First-principles data

[r²SCAN+rVV10] I41/amd MoB(001)/Pnna GeAsSe(001) interface: d_min (film–substrate) = 2.13 angstrom, interface dipole potential step ΔV = -0.0894 eV
[r²SCAN+rVV10] Pnma TiSi(210) on Pnna GeAsSe(001): d_min (film–substrate) = 2.57 angstrom, interface dipole potential step ΔV = 0.0194 eV
[r²SCAN+rVV10] Pnma Co2Si(001)/P63/mmc BaAgSb(10-10) interface: d_min (film–substrate) = 2.49 angstrom, interface dipole potential step ΔV = 1.13 eV
[r²SCAN+rVV10] P4/mmm MnAl(001)/P4mm BaTiO3(100) interface: d_min (film–substrate) = 1.86 angstrom, interface dipole potential step ΔV = 0.0231 eV
[r²SCAN+rVV10] Fd-3m ScNi2(111)/P63/mmc MoS2(0001) interface: d_min (film–substrate) = 2.17 angstrom, interface dipole potential step ΔV = -1.14 eV
[r²SCAN+rVV10] Fm-3m Ag(111)/F-43m ErNiSb(110) interface: d_min (film–substrate) = 2.64 angstrom, interface dipole potential step ΔV = 0.742 eV
[r²SCAN+rVV10] I4/mcm W5Si3(110)/Ibam Ba2ZnBi2(010) interface: d_min (film–substrate) = 2.92 angstrom, interface dipole potential step ΔV = 2.00 eV
[r²SCAN+rVV10] Pnma NiSi(111)/P-3m1 Sm2O2S(01-11) interface: d_min (film–substrate) = 1.70 angstrom, interface dipole potential step ΔV = 1.33 eV